Computed values

At the RPBE//r²SCAN+rVV10 level, the etch step *RuO3 + *F → RuO3F(g) (the Ru is an adatom, and takes F from the terrace) on Ru(0001) at a terrace loading of 1.0 F/nm² (1.01 nm² supercell) (remark: not checked against measurements; a structure isn't fully relaxed; its electronic state is in doubt; other bonds change too) shows a ΔE to the adsorbed final state, prior to desorption of 0.37 eV.
According to r²SCAN+rVV10, the reaction Mo(PhEt)2 → C16H19Mo* + H* (by C-H scission; Mo(PhEt)2 = bis(ethylbenzene)molybdenum) at a full inhibitor layer of aniline (bound by aniline → C6H6N* + ½ H2; 2.6 per nm²) on bare (110) face of molybdenum (surface cell area 1.54 nm²) (remark: not checked against measurements; a spectator ligand has slipped on or left its metal; a structure isn't fully relaxed; other bonds change too; the inhibitors move aside, over an unknown barrier) has an E(adsorbed products) − E(separated reactants) of -0.01 eV.